PBEsol run on Pd2AuSn2 (P-3m1) finished: lowest zone-center optical phonon frequency (negative if imaginary) = 69.12 cm-1
PBEsol run on Ag₂ScY (P4/mmm) finished: lowest zone-center optical phonon frequency (negative if imaginary) = 89.66 cm-1, phonon resistivity ρph perpendicular to c at T = 300 K = 21.43 uOhm cm, c-axis ρe-ph at 300 K = 27.83 uOhm cm, electron-phonon coupling parameter = 0.347, conduction-electron mean free path at 300 K = 5.620 nm
MACE-MPA-0 (machine-learned potential) run on Al₂B₃As₃Sb₂ (Imm2), P = 8 GPa finished: lowest zone-center optical phonon frequency (negative if imaginary) = 37.66 cm-1
r2SCAN run on dolomite-type BaB₂SnO₆, -1% biaxial strain parallel to (0001) finished: lowest zone-center optical phonon frequency (negative if imaginary) = 93.30 cm-1, relative permittivity εr (electronic contribution, averaged over directions) = 3.039, polarization-averaged long-wavelength refractive index = 1.743, refractive index difference ne − no = -0.090
SG4 run on AlB4P3As2 (R3m) finished: lowest zone-center optical phonon frequency (negative if imaginary) = 78.94 cm-1
r²SCAN+D3(BJ)-ATM run on ordered K₀.₅Rb₀.₅HF₂ (I422) finished: lowest zone-center optical phonon frequency (negative if imaginary) = 77.71 cm-1, relative permittivity εr (electronic contribution, averaged over directions) = 1.909, polarization-averaged long-wavelength refractive index = 1.382, refractive index difference ne − no = -0.018
r2SCAN run on Mg2C3 (C2/m) finished: lowest zone-center optical phonon frequency (negative if imaginary) = 232.5 cm-1
r2SCAN run on Ba2Zn2O2SeTe (P3m1) finished: lowest zone-center optical phonon frequency (negative if imaginary) = 42.44 cm-1, κl,avg (300 K) = 2.957 W/(m·K), lattice contribution to the thermal conductivity normal to the c axis at 300 K = 3.521 W/(m·K), c-axis phonon thermal conductivity κph at T = 300 K = 1.828 W/(m·K), Tr(κL)/3 at 300 K with zero isotopic mass variance = 2.987 W/(m·K)
SOGGA11 run on Cu₂LiSbS₄ (I4̄) finished: lowest zone-center optical phonon frequency (negative if imaginary) = 14.20 cm-1
r²SCAN+D3(BJ) run on titanium nitride bromide (R3̄m), -3% uniaxial deformation along [112̄0] finished: lowest zone-center optical phonon frequency (negative if imaginary) = 81.51 cm-1
AM05 run on L10 PtCo finished: lowest zone-center optical phonon frequency (negative if imaginary) = 179.7 cm-1
HISS run on InAl3N2As2 (P3m1) finished: lowest zone-center optical phonon frequency (negative if imaginary) = 55.95 cm-1
PBEsol run on Ga2PAs (P3m1) finished: lowest zone-center optical phonon frequency (negative if imaginary) = 63.88 cm-1, κl,avg (300 K) = 35.77 W/(m·K), lattice contribution to the thermal conductivity normal to the c axis at 300 K = 38.01 W/(m·K), c-axis phonon thermal conductivity κph at T = 300 K = 31.27 W/(m·K), Tr(κL)/3 at 300 K with zero isotopic mass variance = 36.71 W/(m·K) [experimental value: GaP0.5As0.5 (alloy, F-43m): thermal conductivity = 0.14 W/(cm K) (polycrystal, 273 K, Te-, Se- or Si-doped, n = 2-4e18 cm-3)]
PBEsol run on HgBa₂O₂Cl₂ (C2/m), keeping the Sr₂HgO₂Cl₂ lattice finished: lowest zone-center optical phonon frequency (negative if imaginary) = 74.76 cm-1, relative permittivity εr (electronic contribution, averaged over directions) = 3.995, polarization-averaged long-wavelength refractive index = 1.999
PBEsol run on B2 AlPd, +1.2% biaxial strain parallel to (001) (remark: doubtful: the k-mesh, or the interpolation on it, may be too coarse) finished: lowest zone-center optical phonon frequency (negative if imaginary) = 232.2 cm-1
PBEsol run on LuInSe2 (Amm2) finished: lowest zone-center optical phonon frequency (negative if imaginary) = 40.44 cm-1
MACE-MPA-0 (machine-learned potential) run on AlGaNP (R3m) finished: lowest zone-center optical phonon frequency (negative if imaginary) = 109.8 cm-1
HSE06 run on Al₂Fe₂La₂C (C2/m), -0.8% biaxial strain parallel to (001) finished: lowest zone-center optical phonon frequency (negative if imaginary) = 114.5 cm-1
HSE06 run on Hg₄BeSe₅ (I4̄) finished: lowest zone-center optical phonon frequency (negative if imaginary) = 27.99 cm-1
PET-OMat-S (machine-learned potential) run on PbMg₂Se₄ (I4̄2m) finished: lowest zone-center optical phonon frequency (negative if imaginary) = 64.03 cm-1
r²SCAN+D3(BJ) run on Nb2S (P4/nmm) finished: lowest zone-center optical phonon frequency (negative if imaginary) = 77.39 cm-1
rVV10 run on GaSnNaF₆ (P3), keeping the InSnGaF₆ lattice finished: lowest zone-center optical phonon frequency (negative if imaginary) = 81.31 cm-1
r2SCAN run on ordered CaSe₀.₂S₀.₆Te₀.₂ (Cm), keeping the Sr₅SeS₃Te lattice finished: lowest zone-center optical phonon frequency (negative if imaginary) = 49.74 cm-1, relative permittivity εr (electronic contribution, averaged over directions) = 4.695, polarization-averaged long-wavelength refractive index = 2.167
r2SCAN run on WAlScO₆ (P3̄1c) finished: lowest zone-center optical phonon frequency (negative if imaginary) = 37.91 cm-1